Simulation summary

RPBE gives the (010) surface of Ho2PSe (Pmmn) a N adsorption energy (RPBE) of 0.16 eV.

RPBE gives the (10-10) hexagonal Zr9Mo4B surface (P6_3/mmc) a N adsorption energy (RPBE) of -2.80 eV.

RPBE gives the (0 1 0) orthorhombic La3Ru2Sn3 surface (Cmcm) a N adsorption energy (RPBE) of -0.65 eV.

RPBE predicts that the (0 0 1) monoclinic Hf2Bi surface (C2/m) has a N adsorption energy (RPBE) of -2.74 eV.